wurtzite AlN (P63mc), Os on Al's site, charge +2, spin 1/2, about Cs symmetry, nucleus: Al with 4 N at 1.85 to 1.97 Å, 3.15 Å from the atom with the most spin, mean of 2 alike; PBEsol on HSE06 geometries (remark: the isotropic part lacks core polarization); isotropic ²⁷Al hyperfine coupling a 14.1 MHz; axial ²⁷Al hyperfine coupling b (A∥ = a + 2b) 2.29 MHz
θ-aluminum(III) oxide, hafnium incorporated on the aluminum sublattice next to an aluminum vacancy defect, charge +1, spin 3/2, on the Al site with 4 O at a mean 1.77 Å and the Al site with 4 O at a mean 1.77 Å, about Cs symmetry, nucleus: Al with 6 O at 1.87 to 2.00 Å, 1.89 Å from the atom with the most spin, mean of 2 alike; PBEsol on HSE06 geometries (remark: the ground state is unsure; the isotropic part lacks core polarization); isotropic ²⁷Al hyperfine coupling a -7.09 MHz; axial ²⁷Al hyperfine coupling b (A∥ = a + 2b) 0.29 MHz